Simulation summary

Within DFT (r2SCAN), Ti2FeIr [P4/mmm, tetragonal] is found to have a cell volume per atom of 14 Å³ per atom.